K₃PrNd₂S₆ (space group C2/m, monoclinic) / DFT-HSE06 (remark: 4f levels left out) / theoretical least direct gap 3.44 eV
MgFeV(P2O7)2 (space group P1) / DFT-HSE06 / theoretical least direct gap 2.45 eV
FrMgFeF₆ (space group Imma, orthorhombic) / DFT-HSE06 / theoretical least direct gap 5.17 eV / theoretical band gap with spin-orbit coupling 5.16 eV
KNbS₂ (space group P6₃/mmc, hexagonal) / GW (G0W0@r2SCAN) / theoretical least direct gap 1.75 eV / quasiparticle weight at valence top 0.74 / quasiparticle weight at conduction bottom 0.76 / theoretical band gap with spin-orbit coupling 1.37 eV / theoretical least direct gap with spin-orbit coupling 1.69 eV